Computed values

* Mo0.25W0.75Te2 on WSe2: r2SCAN+rVV10 with HSE06 band edges conduction-band offset (Mo0.25W0.75Te2 minus WSe2) -0.115 eV
* film of Ta(110) [Im-3m] on Ba3V2O8(01-12) [R-3m]: r2SCAN+rVV10 minimum interfacial distance 2.02 Å, dipole-induced potential shift at the interface 2.63 eV
* film of SrSe(100) [Fm-3m] on GeO2(100) [P42/mnm]: r2SCAN+rVV10 work of separation 0.728 J m-2, minimum interfacial distance 2.43 Å, dipole-induced potential shift at the interface -2.48 eV
* Cu(111) [Fm-3m] contact on LaVO4(011) [P21/c]: r2SCAN+rVV10 with HSE06 band edges (remark: this method failed a lab check: a barrier's change between two metals on one substrate) electron barrier height 0.967 eV, hole barrier height 4.15 eV
* Sr(10-10) [P63/mmc] contact on SrIn2P2(0001) [P63/mmc]: r2SCAN+rVV10 with HSE06 band edges (remark: this method failed a lab check: a barrier's change between two metals on one substrate) electron barrier height 0.741 eV, hole barrier height 0.262 eV
* 1L BiOCl in contact with Cd(10-10): r2SCAN+rVV10 with HSE06 band edges (remark: this method failed a lab check: a barrier's change between two contacts, against spectra) hole barrier height 3.80 eV
* Sc2SrTe4 [Pnma, orthorhombic]: DD-RSH-CAM with spin-orbit coupling computed bandgap 1.06 eV
* I4/mcm CoSn2(110) on Fm-3m La(100): r2SCAN+rVV10 work of separation 2.60 J m-2, minimum interfacial distance 3.02 Å, contact potential difference 1.71 eV
* I4/mmm Rb2CaH4(001) on F-43m ErNiSb(100): r2SCAN+rVV10 work of separation 0.960 J m-2, minimum interfacial distance 1.59 Å, dipole-induced potential shift at the interface -2.75 eV
* Al2O3 with a Pt3Y overlayer: r²SCAN (remark: a learned potential made the glass; this method failed a lab check: effective work function on HfO₂) effective work function 4.63 eV
* Sc2Si2O7(010) [C2/m]/TlInTe2(110) [I4/mcm] heterointerface: r2SCAN+rVV10 with HSE06 band edges valence-band offset (Sc2Si2O7 minus TlInTe2) -2.98 eV, conduction-band offset (Sc2Si2O7 minus TlInTe2) 2.49 eV
* In0.3125Al0.3125Ga0.375As0.3125Sb0.6875/InxAl1−xAs (x = 0.875) heterostructure on InAs(001): HSE06 with spin–orbit coupling conduction-band offset (In0.875Al0.125As minus In0.3125Al0.3125Ga0.375As0.3125Sb0.6875) -0.631 eV, valence-band offset (In0.3125Al0.3125Ga0.375As0.3125Sb0.6875 minus In0.875Al0.125As) 0.400 eV, computed E_g(In0.3125Al0.3125Ga0.375As0.3125Sb0.6875) 0.718 eV, computed E_g(In0.875Al0.125As) 0.487 eV
* TaSb2(20-1) [C2/m] contact on BN(0001) [P63/mmc]: r2SCAN+rVV10 with HSE06 band edges (remark: this method failed a lab check: a barrier's change between two metals on one substrate) electron barrier height 3.54 eV, hole barrier height 1.98 eV
* 2D heterostructure InSe/GeBi2Te4: HSE06 with r2SCAN's spin-orbit shift computed E_g(InSe) 2.39 eV
* film of SrS2(112) [I4/mcm] on BaTiO3(100) [P4mm]: r2SCAN+rVV10 work of separation 1.16 J m-2, minimum interfacial distance 2.45 Å, dipole-induced potential shift at the interface -0.0406 eV
* film of NiGe(011) [Pnma] on InGaN2(110) [Pmc21] [wurtzite (10-10)]: r2SCAN+rVV10 (remark: this method failed a lab check: work of separation) work of separation 2.21 J m-2